1. rock-salt HfC (space group Fm-3m), +0.5% uniaxial strain along [110]: HSE06 density of states within about 0.2 eV of the Fermi level 0.097 states/eV per atom, energy relative to the unstrained cell 0.429 meV/atom, uniaxial stress, positive in tension 2.254 GPa
2. Ag1 Te1 Tl1 (space group P4/nmm): PBEsol (remark: without LO-TO splitting) highest zone-center phonon 112 cm⁻¹
3. Ga2 In1 N4 Sc1 (space group R3̄m), (0001) plane strained biaxially by +1.2%: PBEsol lattice constant a 3.158 Å, lattice constant c 30.06 Å, density 6.816 g/cm³, mean distance to the nearest neighbour 2.189 Å, shortest distance from Sc to its first shell of neighbours 2.216 Å, longest distance from Sc to its first shell of neighbours 2.216 Å
4. Cl6 Li1 Rb2 Sc1 (space group Fm3̄m): evGW0@r2SCAN computed band gap 7.95 eV
5. Sr2Zn2GeSn (space group P-6m2): PBEsol bulk modulus 46 GPa
6. Pb2 Sn1 Te4 Zn1 (space group R3̄m): OFR2 (remark: doubtful: it includes the strain energy of another functional's geometry) formation energy -0.32 eV per atom
7. Co2 Fe1 Mg4 (space group I4/mmm): r2SCAN (remark: doubtful: it relaxed to a cell whose proportions differ from the given one's by over 8%; without LO-TO splitting) highest zone-center phonon 350 cm⁻¹
8. Ga2 S1 Se2 (space group Imm2): PBEsol+D4 (remark: doubtful) hole mass (harmonic mean over directions) 0.955 m_e